Q: What does r²SCAN give for Ba2PtAu2 [C2/m]?
A: The magnetic moment per atom is 0.00 μB per atom.

Task: estimate the r²SCAN result for Ca2OSe [Pmmm].
Answer: magnetic moment per atom 0.00 μB per atom

Task: estimate the r²SCAN result for LuZr12C8O8 [R-3m].
Answer: magnetic moment per atom 0.00 μB per atom

Q: What does r²SCAN give for RuO2 [Pbcn]?
A: The magnetic moment per atom is 0.00 μB per atom.

Q: What does r2SCAN+rVV10 give for LiRaBiTe3 [Cmcm]?
A: The magnetic moment per atom is 0.00 μB per atom.

Q: What does HSE06 give for BiInSe3 [R3m]?
A: The magnetic moment per atom is 0.00 μB per atom.

Q: What does HSE06 give for Sr6RhCu5As6 [P-62m]?
A: The magnetic moment per atom is 0.00 μB per atom.

Task: estimate the r2SCAN+rVV10 result for Cs6AlSb3 [P63/mmc].
Answer: magnetic moment per atom 0.00 μB per atom

Q: What does r²SCAN give for Sc4Al2N3 [P-3m1]?
A: The magnetic moment per atom is 0.00 μB per atom.

Task: estimate the r2SCAN+rVV10 result for face-centered cubic Na.
Answer: magnetic moment per atom 0.00 μB per atom

Task: estimate the r²SCAN result for LaAc2GaN3 [P2_1].
Answer: magnetic moment per atom 0.00 μB per atom

Q: What does r²SCAN give for Li2MgSiTe4 [Pc]?
A: The magnetic moment per atom is 0.00 μB per atom.

Task: estimate the r²SCAN result for ScPd4In3 [Im-3m].
Answer: magnetic moment per atom 0.00 μB per atom

Q: What does r²SCAN give for NbFeOsAl [F-43m]?
A: The magnetic moment per atom is 0.00 μB per atom.

Task: estimate the r²SCAN result for BaGaThTaN3 [Cmcm].
Answer: magnetic moment per atom 0.00 μB per atom

Task: estimate the PBEsol result for Zr8B5AsN4 [P6_3/mmc].
Answer: magnetic moment per atom 0.00 μB per atom

Task: estimate the r2SCAN+rVV10 result for LiSc2PSe2 [P-3m1].
Answer: magnetic moment per atom 0.00 μB per atom

Task: estimate the r²SCAN result for Co2Si5 [P-3m1].
Answer: magnetic moment per atom 0.00 μB per atom

Q: What does r²SCAN give for Ti2AlGe3 [Amm2]?
A: The magnetic moment per atom is 0.00 μB per atom.

Q: What does r2SCAN+rVV10 give for Y2CClF [R3m]?
A: The magnetic moment per atom is 0.00 μB per atom.

Task: estimate the r2SCAN+rVV10 result for Ba2HfSe4 [Cmce].
Answer: magnetic moment per atom 0.00 μB per atom

Q: What does r²SCAN give for Lu3Au3Sb4 [P6_3mc]?
A: The magnetic moment per atom is 0.00 μB per atom.

Task: estimate the r²SCAN result for LiCu5Pt6O12 [P2/m].
Answer: magnetic moment per atom 0.03 μB per atom

Task: estimate the r²SCAN result for Cs2SnF4 [Cmcm].
Answer: magnetic moment per atom 0.00 μB per atom

Q: What does r²SCAN give for TiPd3Zn2 [P2/m] (remark: the magnetic order is undecided)?
A: The magnetic moment per atom is 0.00 μB per atom.

Task: estimate the HSE06 result for Mo3Al2C [P4132].
Answer: magnetic moment per atom 0.00 μB per atom

Q: What does r²SCAN give for BaY2Hf4Se12 [C2/m]?
A: The magnetic moment per atom is 0.00 μB per atom.

Task: estimate the r²SCAN result for Y7Ga16Sb [Amm2].
Answer: magnetic moment per atom 0.00 μB per atom

Task: estimate the r2SCAN+U result for Ni12FeO13 [R-3].
Answer: magnetic moment per atom 0.00 μB per atom

Task: estimate the r²SCAN result for Ba2CaZn2 [I4/mmm] (remark: the magnetic order is undecided).
Answer: magnetic moment per atom 0.04 μB per atom

Task: estimate the r2SCAN+rVV10 result for InTaW8Se6S12 [P6_3/mmc].
Answer: magnetic moment per atom 0.00 μB per atom

Q: What does r²SCAN give for NiRh3Pt2 [P4/mmm] (remark: the magnetic order is undecided)?
A: The magnetic moment per atom is 0.30 μB per atom.